DFT results

| Compound | Space group | Theory | ΔEf [eV/atom] | experimental value |
|---|---|---|---|---|
| calcium cadmium oxide (CaCdO2) | P4/mmm, #123 | r2SCAN | -2.3 | - |
| thorium nickel beryllium silicide (ThNi8BeSi4) | Ima2, #46 | r2SCAN | -0.6 | - |
| manganese rhenium nitride (MnReN2) | P6_3/mmc, #194 | r2SCAN | -0.2 | - |
| Na2NiIO6 | P2_1/c, #14 | r2SCAN+U | -1.0 | - |
| rock-salt SiC | Fm-3m | PBE | 0.5 | SiC (3C, F-43m): formation enthalpy -62.7 kJ/mol (298 K) |
| thorium osmium silicide (ThOs3Si2) | P6/mmm, #191 | r2SCAN | -0.5 | - |
| MoBrCl3 | P-1, #2 | r2SCAN+U+rVV10 | -0.9 | - |
| cesium lithium selenide (CsLi5Se3) | P4/nmm, #129 | PBE | -1.2 | - |
| Ni9O8(O2) | P-3m1, #164 | r2SCAN+U | -1.1 | - |
| intermetallic LiScSn | P6_3/mmc, #194 | PBE | -0.6 | - |
| LuHBr | R-3m, #166 | PBE | -1.2 | - |
| B36O5 | Cm, #8 | r2SCAN | -0.6 | - |
| YNi3Be | Pm-3m | r2SCAN | -0.2 | - |
| CsScTi2O6 | C2/m | r2SCAN+rVV10 | -3.4 | - |
| silver copper oxide (Ag2Cu7O8) | C2/m, #12 | r2SCAN | -0.6 | - |
| cesium nickel platinum selenide (Cs2NiPt2Se4) | Fmmm, #69 | r2SCAN+rVV10 | -0.8 | - |
| CrF4 | Cc | r2SCAN+U | -2.6 | CrF4 (phase not stated): formation enthalpy -298 kcal/mol (298 K) |
| BePO2F3 | I2_12_12_1, #24 | PBE | -2.7 | - |
| cesium gold iodide (Cs3Au2I) | Cmmm, #65 | r2SCAN | -0.8 | - |
| BaPb2TeO6 | C2/m, #12 | r2SCANh | -1.6 | - |
| thallium indium sulfide (TlInS2) | I4/mcm, #140 | PBEsol | -0.5 | - |
| manganese vanadium sulfide (MnV2S4) | Fdd2, #43 | r2SCAN+rVV10 | -1.2 | - |
| intermetallic Sc2Pd3Sn3 | P6_3/mcm, #193 | r2SCAN | -0.7 | - |
| palladium selenide (Pd8Se) | Cmmm, #65 | PBE | -0.1 | - |